## Cu2HgTiSe2Te2 [C2]
r2SCAN meta-GGA results
mean distance from the Ti site to its 4 nearest neighbours: 2.531 Å

## Cu2HgTiSeTe3 [Cm]
r2SCAN meta-GGA results
mean distance from the Ti site to its 4 nearest neighbours: 2.584 Å

## HfTiSi4C6 [Cm]
r2SCAN meta-GGA results
mean distance from the Ti site to its 4 nearest neighbours: 2.055 Å

## MgTiS3 [C2/c]
r2SCAN meta-GGA results
mean distance from the Ti site to its 4 nearest neighbours: 2.274 Å

## TiSiO4 [P21]
HSE06 hybrid DFT results
mean distance from the Ti site to its 4 nearest neighbours: 1.798 Å

## TiSi2O6 [C2]
DFT (PBEsol) results
mean distance from the Ti site to its 4 nearest neighbours: 1.804 Å

## Al2Ti2O7 [C2/c]
r2SCAN meta-GGA results
mean distance from the Ti site to its 4 nearest neighbours: 1.838 Å